First-principles data

| Crystal | Symmetry | System | Functional | Remark | Result |
|---|---|---|---|---|---|
| La substituting for Hf paired with an O vacancy at the 180° domain wall on (100) in polar orthorhombic (Pca2₁) HfO2 | - | tetragonal mode preserved across the wall, polar layers in registry, charge state +1, defect pair at (0, 0, 0) and (0.25, -0.25, 0.25) in the nonpolar parent cell, 3-fold coordinated O site, one pair per 51 Å² of wall, wall motion with O remaining inside its cation tetrahedron | PBEsol on r2SCAN+rVV10 geometries | not checked against measurements; depends on the cell's width | energy barrier for moving the defect-free domain wall over the same wall area 0.321 eV |
| regular Si-Si bond with added 2 F near the interface of SiO2 on Si(001) (model 3) | - | at a depth of 1.6 Å in the Si from interface 1 | DFT (r2SCAN) | one site in one model; not checked against measurements | energy required to remove 2 F as free atoms, with the charge staying at 0 9.69 eV; binding energy (positive if bound) relative to 2 free F atoms (Fermi level at the VBM of Si) 9.69 eV; binding energy (positive if bound) relative to 2 free F atoms (Fermi level at mid-gap of Si) 9.69 eV; binding energy (positive if bound) relative to 2 free F atoms (Fermi level at the CBM of Si) 9.69 eV |
| Cu2O | Pn-3m | Br on O's site | DD-RSH-CAM | this charge state isn't settled | r_min(Br–Cu), charge state q = +1 2.31 Å; off-center displacement of Br (charge state +1) 0.50 Å; r_min(Br–Cu), charge state q = 0 2.35 Å; off-center displacement of Br (charge state 0) 1.07 Å |
| a-InGaZnO4 (cooling rate 270 K/ps) | - | O atom (bonded to 2 In, 1 Ga and 1 Zn; 3.93 Å from the defect) at interstitial H (charge -1; as H on metal; nearest metals In at 1.9 Å, In at 1.9 Å, Zn at 2.9 Å, Ga at 3.1 Å and Zn at 3.7 Å) | DFT (r2SCAN) | such values missed their lab check; a learned potential made the glass; usually not the lowest form at this charge; the sign means little, as η is near 1 | oxygen-17 quadrupolar coupling C_Q -2.90 MHz; asymmetry parameter of the nuclear quadrupole interaction 0.94 |
| gaseous Ru(PF3)4⁺ | - | cation of: tetrakis(trifluorophosphine)ruthenium | ωB97M-V//ωB97X-D3(BJ) | - | multiplicity of the most stable spin state 2 |
| gas-phase dissociative electron attachment e⁻ + HfF2(NMe2) → HfF(NMe2)⁻ + F | - | - | ωB97M-V//ωB97X-D3(BJ) | not checked against measurements | thermochemical threshold at 0 K 6.37 eV |
| LuGe2 | Cmcm, orthorhombic | - | DFT-PBEsol | not checked against measurements | ballistic-limit conductance per cross-sectional area, current crossing the (111) plane 0.624 ×10¹⁵ S/m²; ⟨G/A⟩ in the ballistic limit, averaged over all plane normals 0.585 ×10¹⁵ S/m² |
| Rh_6 cluster on α-cristobalite SiO2(101) with 4.9 single silanols per nm² | - | lowest-energy structure found, unreacted with the surface | r2SCAN+rVV10 | this method missed its lab check; may include a change of the surface itself; rests on an intact structure that is metastable against reacting with the surface | E_detach (one atom to an isolated adatom) 2.94 eV; fragmentation energy, N → 4 + 2 atoms, both fragments adsorbed 4.01 eV; fragmentation energy, N → 3 + 3 atoms, both fragments adsorbed 4.14 eV |
| Pt_W defect in a free-standing 2H-WSe2 monolayer | - | - | hybrid DFT (HSE06) | - | stable charge state at midgap Fermi level 0.00 e; upper end of the range of stable charges 1 e; minimum stable charge state -1 e |
| Sc substituting for Hf paired with an O vacancy at the 180° domain wall on (010) in polar orthorhombic (Pca2₁) Hf0.5Zr0.5O2 | - | tetragonal distortion in antiphase across a Pbca-like boundary, polar layers not offset, cation planes alternating along the c axis, net charge +1, pair at nonpolar parent coordinates (0, 0, 0) and (0.25, -0.25, 0.25), O site of coordination number 3, 53 Å² of boundary per pair, boundary motion with O traversing the cation plane | PBEsol on r2SCAN+rVV10 geometries | not checked against measurements; uncorrected for its images' field, which can attract the wall | E_b (wall step through the defect, easier direction) 0.871 eV; barrier to the wall stepping through the defect in the less favorable direction 0.947 eV; overall energy barrier for the domain wall to pass the defect, easier direction 0.941 eV; E_a for domain-wall motion past the defect (overall, hard direction) 0.947 eV |
| the reaction Ni(dmap)2(g) + SiH2Cl2(g) → NiSi(s) + 2 CH3N(CH3)CH2C(CH3)O(g) + H2(g) + 2 HCl(g) | - | dmap: 1-dimethylamino-2-propoxide | optB88-vdW//rev-vdW-DF2 | this method missed its lab check, putting depositions too far uphill | ΔE_el for the reaction 1.74 eV; free energy of reaction, ΔG_r, at 200 °C and a partial pressure of 1 bar for each gas -1.08 eV; free energy of reaction, ΔG_r, at 300 °C and a partial pressure of 1 bar for each gas -1.59 eV; free energy of reaction, ΔG_r, at 400 °C and a partial pressure of 1 bar for each gas -2.10 eV |
| Zr5Sn4 | P63/mcm | r2SCAN structure | r2SCAN + Boltzmann transport with a constant mean free path | not checked against measurements | relative resistivity change in a transverse magnetic field (orbital effect, averaged over three axes, B times mean free path of 100 T nm) 5.2 %; relative resistivity change in a transverse magnetic field (orbital effect, averaged over three axes, B times mean free path of 1000 T nm) 93 %; longitudinal orbital magnetoresistance Δρ/ρ at Bℓ = 100 T nm, averaged over three axes 2.1 %; longitudinal orbital magnetoresistance Δρ/ρ at Bℓ = 1000 T nm, averaged over three axes 26 % |
| CH3NCH2 adsorbed on the Si-terminated NiSi2(111) surface | - | - | detailed balance with unit sticking on r2SCAN+rVV10//rev-vdW-DF2 | the same calculation in rev-vdW-DF2 missed its lab check on binding energies | base-10 logarithm of the desorption rate constant in s⁻¹ at 200 °C 2.3; base-10 logarithm of the desorption rate constant in s⁻¹ at 300 °C 4.9; base-10 logarithm of the desorption rate constant in s⁻¹ at 400 °C 6.7 |
| zb-Al0.67Sc0.33N:La with La on 16.7% of cation sites | - | fully relaxed Al24Sc16La8N48 supercell, one special quasi-random structure | DFT (LDA) | not checked against measurements | relative energy (wurtzite phase = 0) 118.3 meV per formula unit |
| wet-chemical Si-Ge bond oxidation in SiGe (Si(GeH3)(OH)2-GeH3 cluster) by aqueous H2O2 containing NH3 | - | microsolvated by 3 additional waters, 1 M etchant with its components preassociated, oxidation via a stepwise route | ωB97M-V/SMD//B3LYP-D4 | this method missed its lab check; ωB97M-V's barriers for Ge and SiGe are far above those from measured etch rates | gas-phase electronic contribution to the activation free energy at 25 °C -2.5 kJ mol⁻¹; implicit solvation term in ΔG‡ (25 °C) -26.0 kJ mol⁻¹; ZPE contribution to ΔG‡ at 25 °C 11.1 kJ mol⁻¹; ΔH_therm contribution to ΔG‡(25 °C) -2.4 kJ mol⁻¹; −TΔS contribution to ΔG‡ at 25 °C 62.6 kJ mol⁻¹ |
| surface reaction CCHC(C)CHCHCC_ads → CCHCHC(C)CHC_ads + C_ads over Ru(0001) | - | - | RPBE//rev-vdW-DF2 | not checked against measurements | ΔE_rxn (species adsorbed separately) -0.57 eV |